## methylated a-SiO₂ (SiOCH model) with 2.8 Si-CH₃ and 1.4 OH per nm², reaction O-H* + Ru(chd)(CO)3 → O-Ru(CO)3(chd·H)* (Ru(chd)(CO)3 = tricarbonyl(1,3-cyclohexadiene)ruthenium) at a full inhibitor layer of bis(dimethylamino)dimethylsilane (bound by SiMe2(NMe2)2 + H* → SiC4H12N* + C2H7N; 0.7 per nm²), surface cell area 1.45 nm²
optB88-vdW//r2SCAN+rVV10 results
remark: not checked against measurements; from a constrained structure, not a true saddle; one patch of a glass that a learned potential made; the slab may have a lower form
transition-state energy (relative to the separated reactants): 2.50 eV
activation barrier (from the adsorbed state): 3.33 eV
shift of the transition-state energy by the inhibitor (inhibited less uninhibited surface, each at its best site): 2.13 eV